DFT results

| crystal | space group | system | functional | remark | principal ¹³C hyperfine coupling constant of smallest magnitude [MHz] | ¹³C hyperfine principal value A2 (intermediate in magnitude) [MHz] | ¹³C hyperfine principal value Azz (largest in magnitude) [MHz] | core-polarization contribution to the ¹³C isotropic hyperfine coupling constant [MHz] |
|---|---|---|---|---|---|---|---|---|
| diamond (carbon) | - | H interstitial complexed with N at a substitutional site, charge +1, spin 1/2, about C3v symmetry, nucleus: C with 1 H at 1.20 Å and 3 C at 1.48 Å, with the most spin | hybrid DFT (HSE06) | - | 14.8 | 14.8 | 210 | -76.8 |
| 4H-SiC | P63mc | B on C's site next to interstitial H, 4H polytype, charge -1, spin 1/2, on the quasi-cubic site of C, about Cs symmetry, nucleus: C with 4 Si at 1.87 to 1.89 Å, 3.4 Å from the atom with the most spin, mean of 2 alike | hybrid DFT (HSE06) | this charge is never the stable one | 34.4 | 34.6 | 35.7 | 0.73 |